Simulation summary

DFT-r2SCAN gives an As-site vacancy complexed with Be on the Ga site in zincblende AsGa (#216) (in its lowest form at each charge) a P_min (q = 0), lowest principal value of the elastic dipole tensor Pij (P > 0 for expansion) of -16.2 eV, a median of the three elastic dipole tensor eigenvalues for the defect with charge 0 (positive when the crystal tends to expand) of -6.3 eV and a largest eigenvalue of the defect force-dipole tensor at charge 0 (positive when the defect expands the lattice) of -3.0 eV. DFT-HSE06 predicts that an interstitial K atom in zincblende BN (in the lowest form on its migration path) (remark: a rival form or path lies close; not checked against measurements) has a lowest diagonal component of the elastic dipole tensor in its principal axes, for charge state +1 and a Fermi level at the valence band edge (positive if it swells the crystal) of 20.0 eV, a P2 (principal elastic dipole components ordered P1 ≤ P2 ≤ P3, positive = expansive), q = +1, EF = E_VBM of 20.0 eV and a largest elastic dipole eigenvalue at charge +1, Fermi energy at the valence-band maximum (positive if the lattice expands) of 101.3 eV. RPBE gives a single vacancy complexed with substitutional Mn in fcc Ni (in the lowest form on its migration path) (remark: a rival form or path lies close; this method missed its lab check) a lowest principal elastic dipole moment (positive sign: defect expands the lattice) of -2.9 eV, a second-largest principal component of the elastic dipole tensor (positive if the defect expands the lattice) of -1.7 eV and a maximum eigenvalue of the elastic dipole tensor Pij (positive = expansive) of -1.0 eV. DFT-r2SCAN gives an interstitial N atom complexed with substitutional Bi in diamond cubic Si (in its lowest form at each charge) a P_min (q = 0), lowest principal value of the elastic dipole tensor Pij (P > 0 for expansion) of 9.6 eV, a median of the three elastic dipole tensor eigenvalues for the defect with charge 0 (positive when the crystal tends to expand) of 10.5 eV and a largest eigenvalue of the defect force-dipole tensor at charge 0 (positive when the defect expands the lattice) of 22.0 eV. DFT-r2SCAN predicts that Ga on the Si site complexed with B on the Si site in 4H-CSi (#186) (in its lowest form at each charge) (remark: not checked against measurements) has a P_min (q = 0), lowest principal value of the elastic dipole tensor Pij (P > 0 for expansion) of -9.3 eV, a median of the three elastic dipole tensor eigenvalues for the defect with charge 0 (positive when the crystal tends to expand) of 0.5 eV and a largest eigenvalue of the defect force-dipole tensor at charge 0 (positive when the defect expands the lattice) of 1.4 eV. DFT-HSE06 gives an interstitial H atom complexed with Mn on the Ga site in wurtzite GaN (#186) (in its lowest form at each charge) (remark: the pair may not be bound; not checked against measurements) a lowest diagonal component of the elastic dipole tensor in its principal axes, for charge state +2 and a Fermi level at the valence band edge (positive if it swells the crystal) of 8.5 eV, a P2 (principal elastic dipole components ordered P1 ≤ P2 ≤ P3, positive = expansive), q = +2, EF = E_VBM of 8.5 eV and a largest elastic dipole eigenvalue at charge +2, Fermi energy at the valence-band maximum (positive if the lattice expands) of 11.3 eV. DD-r²SCAN gives Ga on the In site complexed with Ga on the In site in cubic In2O3 (in its lowest form at each charge) (remark: the supercell may bias an open shell's anisotropy; not checked against measurements) a lowest diagonal component of the elastic dipole tensor in its principal axes, for charge state +1 and a Fermi level at the valence band edge (positive if it swells the crystal) of -17.7 eV, a P2 (principal elastic dipole components ordered P1 ≤ P2 ≤ P3, positive = expansive), q = +1, EF = E_VBM of -15.2 eV and a largest elastic dipole eigenvalue at charge +1, Fermi energy at the valence-band maximum (positive if the lattice expands) of -13.9 eV. DFT-r2SCAN gives F on the O site complexed with F on the O site in θ-Al2O3 (in its lowest form at each charge) (remark: the pair may not be bound; not checked against measurements) a lowest diagonal component of the elastic dipole tensor in its principal axes, for charge state +2 and a Fermi level at the valence band edge (positive if it swells the crystal) of 0.7 eV, a P2 (principal elastic dipole components ordered P1 ≤ P2 ≤ P3, positive = expansive), q = +2, EF = E_VBM of 5.8 eV and a largest elastic dipole eigenvalue at charge +2, Fermi energy at the valence-band maximum (positive if the lattice expands) of 7.5 eV.